First-principles data

crystal & symmetry & system & measured & method & remark & result \\
\hline
AgPd6AuSn4 & P-3m1 & - & - & PBEsol & doubtful & DOS within ~0.4 eV of E_F 0.379 states/eV per atom \\
ordered CoPtSi₀.₅Ge₀.₅ & Pm, No. 6 & - & - & PBE & - & DOS within ~0.4 eV of E_F 0.656 states/eV per atom; spin polarisation in the vicinity of the Fermi level -32.63 %; maximum site-projected spin moment 0.873 μ_B \\
NbTi₂VO₈ & Cmm2, No. 35 & - & - & PBE & - & DOS within ~0.4 eV of E_F 0.385 states/eV per atom; spin polarisation in the vicinity of the Fermi level 78.87 %; maximum site-projected spin moment 1.523 μ_B \\
Sc₂Ge₃Te₆ & R3m, No. 160 & under biaxial strain of -1% in the (0001) plane & - & LDA & - & DOS within ~0.4 eV of E_F 0.232 states/eV per atom; total energy per atom referenced to zero strain 1.483 meV/atom; mean biaxial stress (tension positive) -0.934 GPa \\
Te₃MoO₁₂ & Pmm2, No. 25 & - & - & r2SCAN & - & DOS within ~0.4 eV of E_F 0.066 states/eV per atom \\
ordered Na₀.₅Li₀.₅Fe₂O₃ & P3̄m1, No. 164 & - & - & r2SCAN & - & DOS within ~0.4 eV of E_F 0.388 states/eV per atom; spin polarisation in the vicinity of the Fermi level -100 %; maximum site-projected spin moment 3.867 μ_B \\
B₂NAs & P3m1, No. 156 & - & - & LDA & doubtful & DOS within ~0.4 eV of E_F 0.192 states/eV per atom \\
ordered TaW₀.₅Mo₀.₅S₄ & Pmm2, No. 25 & - & - & LDA & - & DOS within ~0.4 eV of E_F 0.412 states/eV per atom \\
Cd₂ZnO₃ & C2/m, No. 12 & - & - & r2SCAN & - & DOS within ~0.4 eV of E_F 0.144 states/eV per atom \\
HfNbTi₂O₈ & Pmmm, No. 47 & - & - & r2SCAN & - & DOS within ~0.4 eV of E_F 0.383 states/eV per atom \\
La₃TiAl₂O₉ & Cmmm, No. 65 & under biaxial strain of -0.8% in the (001) plane & - & WC & - & DOS within ~0.4 eV of E_F 0.242 states/eV per atom; spin polarisation in the vicinity of the Fermi level 38.62 %; maximum site-projected spin moment 0.625 μ_B \\
TaNb₅N₆ & P6̄m2, No. 187 & - & - & WC & - & DOS within ~0.4 eV of E_F 0.209 states/eV per atom \\
Ga2PCl & P3m1 & - & - & revTPSS & - & DOS within ~0.4 eV of E_F 0.151 states/eV per atom \\
Sc₃NiSi₃ & C2/m, No. 12 & - & - & MS2 & - & DOS within ~0.4 eV of E_F 0.525 states/eV per atom \\
Sr2Cu3O4Br2 & I4/mmm & +1% uniaxial strain along [001], other dimensions held & - & PBEsol & - & DOS within ~0.4 eV of E_F 0.250 states/eV per atom; spin polarisation in the vicinity of the Fermi level 10.15 %; maximum site-projected spin moment 0.453 μ_B; total energy per atom referenced to zero strain 0.124 meV/atom; uniaxial normal stress (compression negative) 0.432 GPa \\
IrPt3Ni4Si8 & Pm & +1.6% uniaxial strain along [100], other dimensions held & - & SCAN & - & DOS within ~0.4 eV of E_F 0.263 states/eV per atom \\
TiTa₂NbAl₁₂ & Pmmm, No. 47 & [010], [001] shear strain component = +2.25% & - & LDA & - & DOS within ~0.4 eV of E_F 0.250 states/eV per atom \\
TiTa₂MoAl₈ & Imm2, No. 44 & - & - & r2SCAN+rVV10 & - & DOS within ~0.4 eV of E_F 0.466 states/eV per atom \\
TaAl₅ & R3̄c, No. 167 & +2.25% uniaxial deformation along [0001] & - & PBE & - & DOS within ~0.4 eV of E_F 0.304 states/eV per atom; uniaxial normal stress (compression negative) 4.883 GPa \\
Pt7Ge2Si2 & P3m1 & on the lattice of Co7Ge2Si2 & - & LDA & - & DOS within ~0.4 eV of E_F 0.247 states/eV per atom \\
CoNiSi₄ & R3̄m, No. 166 & -0.5% uniaxial deformation along [11̄00] & - & optB88-vdW & - & DOS within ~0.4 eV of E_F 0.205 states/eV per atom \\
MnPd & Pm-3m & on the lattice of MnHg & unstrained MnPd (CuAuI type, P4/mmm): ordered moment 4.4 μB (for Mn, 298 K, neutron diffraction) & PW91 & - & DOS within ~0.4 eV of E_F 0.599 states/eV per atom; maximum site-projected spin moment 4.099 μ_B \\
TiW2MoS8 & P3m1 & +3% uniaxial strain along [11-20] & - & revTPSS & - & DOS within ~0.4 eV of E_F 0.133 states/eV per atom \\
Mo6AgS8 & R-3 & +1.5% uniaxial strain along [1-100] & - & GFN1-xTB (tight binding) & doubtful: the cells may differ in a second way, such as a distortion that only some of them made, so their differences needn't come from the stated change & DOS within ~0.4 eV of E_F 0.678 states/eV per atom; total energy per atom referenced to zero strain -2.998 meV/atom; uniaxial normal stress (compression negative) -0.082 GPa \\